Computed values

The Ti_Zr defect in Zr2Pd9Cu (P4/mmm) (1 in 4) was studied in HSE06, where its mean density of states in a window of roughly ±0.4 eV centred on E_F equals 0.401 states/eV per atom.
Within PBEsol, Hf2PbC MAX phase is found to have a mean density of states in a window of roughly ±0.4 eV centred on E_F of 0.378 states/eV per atom.
Pt2Ni2Cu5Al (C2) was studied in HSE06, where its mean density of states in a window of roughly ±0.4 eV centred on E_F equals 0.337 states/eV per atom.
Within PBEsol, A15 V3Ni is found to have a mean density of states in a window of roughly ±0.4 eV centred on E_F of 1.345 states/eV per atom.
Zr5Si3 (Fmmm) was studied in r²SCAN, where its mean density of states in a window of roughly ±0.4 eV centred on E_F equals 0.889 states/eV per atom.
Within PBEsol, the neutral V_N defect (next to 1 Mo and 5 Ta) in Ta2MoAlN2 (P21/m) (24-atom cell) is found to have a mean density of states in a window of roughly ±0.4 eV centred on E_F of 0.380 states/eV per atom.
The neutral P_Pd defect in ZrPd2P2 (P-3m1) (30-atom cell) was studied in vdW-DF2, where its mean density of states in a window of roughly ±0.4 eV centred on E_F equals 0.490 states/eV per atom.
Within PBEsol, CaRu6P4 (P-6m2) is found to have a mean density of states in a window of roughly ±0.4 eV centred on E_F of 0.581 states/eV per atom.
The neutral V_In defect in Rh2NiInB (P4/mmm) (30-atom cell) was studied in TM, where its mean density of states in a window of roughly ±0.4 eV centred on E_F equals 0.709 states/eV per atom.
Within PBEsol, the neutral N_i defect in Ta2Ge (I4/mcm) (24-atom cell) is found to have a mean density of states in a window of roughly ±0.4 eV centred on E_F of 0.565 states/eV per atom.
Pt substituting for Rh in Y2RhSi2 (C2/m) (1 in 6) was studied in PBEsol, where its mean density of states in a window of roughly ±0.4 eV centred on E_F equals 0.636 states/eV per atom.
Within HISS, the neutral Mg_Rh defect (site 1 of 2) in MgRh2Ni (I-4m2) (32-atom cell) is found to have a mean density of states in a window of roughly ±0.4 eV centred on E_F of 0.451 states/eV per atom.